Calculated properties

compound & symmetry & system & method & remark & formation enthalpy [eV] \\
\hline
ordered Cd$_{0.75}$Mg$_{0.25}$Se & R-3m & neutral v$_\text{Se}$ (next to 6 Cd), pure-element reservoirs, 32-atom supercell & SevenNet-l3i5 (machine-learned potential) & - & 1.6 \\
beta-germanium nitride & P6$_{3}$/m & neutral Cu$_\text{i}$, supercell of 28 atoms, under nitrogen-rich conditions & SevenNet-l3i5+D3(BJ) (machine-learned potential) & - & 2.1 \\
SnGeSi$_{4}$ & P2$_{1}$ & neutral v$_\text{Sn}$, pure-element reservoirs, 24-atom supercell & LDA & doubtful: it relaxed to a cell whose proportions differ from the given one's by over 8% & 3.2 \\
InGa2P3 & P63mc & neutral In vacancy, 36-atom cell, from the pure elements & GGA-PBEsol & doubtful & 3.3 \\
GaIn$_{2}$P$_{3}$ & P3m1 & neutral v$_\text{P}$ (site 6 of 6), pure-element reservoirs, 36-atom supercell & MACE-MPA-0 (machine-learned potential) & - & 2.6 \\
Ge$_{4}$SnSiN$_{8}$ & R3m & neutral v$_\text{Ge}$ (4-fold site), pure-element reservoirs, 28-atom supercell & r²SCAN & doubtful: it includes the strain energy of another functional's geometry & 8.3 \\
BiSbAs$_{2}$O$_{10}$ & P-1 & neutral v$_\text{O}$ (site 3 of 5), pure-element reservoirs, 28-atom supercell & SevenNet-l3i5 (machine-learned potential) & - & 0.2 \\
Ga$_{2}$InSbAs$_{2}$ & P3m1 & neutral Ga$_\text{As}$ (next to 3 Ga and 1 In), pure-element reservoirs, 24-atom supercell & MACE-MPA-0 (machine-learned potential) & - & 0.9 \\
AlInScN$_{3}$ & P3m1 & neutral v$_\text{N}$ (next to 3 In and 3 Sc), pure-element reservoirs, 24-atom supercell & GGA-PBE & - & 2.5 \\
ScGaN2 & R-3m & neutral O interstitial, 28-atom cell, from the pure elements & WC & doubtful: it includes the strain energy of another functional's geometry & 0.5 \\
SnSi2 & C2/m & neutral Cu interstitial, 36-atom cell, Sn-rich & RPBE & doubtful: it includes the strain energy of another functional's geometry & 1.4 \\
zinc antimonite & P4$_{2}$/mbc & neutral v$_\text{O}$ (next to 2 Sb and 1 Zn), pure-element reservoirs, 28-atom supercell & r²SCAN & - & 3.8 \\
silicon carbide & I-4m2 & neutral v$_\text{C}$, +1% biaxial (001) strain, 32-atom supercell, Si-rich conditions & r²SCAN+D4 & doubtful: it includes the strain energy of another functional's geometry & 4.5 \\
CoFe & C2/m & neutral Fe vacancy (next to 6 Co and 2 Fe), 24-atom cell, Co-rich & GGA-PBE & - & 1.9 \\
Nb$_{2}$TaC$_{3}$ & I4/mmm & neutral v$_\text{C}$ (next to 5 Nb and 1 Ta), pure-element reservoirs, 30-atom supercell & GGA-PBE & - & 0.3 \\
Ge5Si3 & P3m1 & neutral Ge vacancy (site 3 of 5), 32-atom cell, Si-rich & GGA-PBE & - & 2.3 \\
iron & I4/mmm & neutral Fe$_\text{i}$, pure-element reservoirs, 32-atom supercell & MEAM (force field) & - & 3.8 \\
ZrMoPt4Si6 & Pm & neutral Pt interstitial, 24-atom cell, from the pure elements & LDA & doubtful: it includes the strain energy of another functional's geometry & 1.3 \\
Nb$_{2}$LiNaO$_{6}$ & R3 & neutral Na$_\text{Li}$, pure-element reservoirs, 40-atom supercell & PET-OMat-S (machine-learned potential) & - & 0.4 \\
Al$_{3}$Ga$_{2}$P$_{3}$As$_{2}$ & Imm2 & neutral Ga$_\text{As}$, pure-element reservoirs, 30-atom supercell & MS2 & doubtful: it includes the strain energy of another functional's geometry & 3.4 \\
argutite (germania) & - & neutral F$_\text{i}$, supercell of 24 atoms, under oxygen-rich conditions & GGA-PBE & - & 3.2 \\
AlGaCu$_{2}$O$_{4}$ & P-3m1 & neutral v$_\text{Ga}$, pure-element reservoirs, 32-atom supercell & AM05 & doubtful: it includes the strain energy of another functional's geometry & 7.0 \\
TaZrC$_{2}$ & R-3m & neutral v$_\text{C}$, pure-element reservoirs, 28-atom supercell & PET-MAD-S 1.6 (machine-learned potential) & - & 1.2 \\
ordered Ge$_{0.5}$Si$_{2.5}$N$_{4}$ & I-4 & neutral Si$_\text{N}$ (next to 3 Si), pure-element reservoirs, 28-atom supercell & GGA-PBE & - & 7.0 \\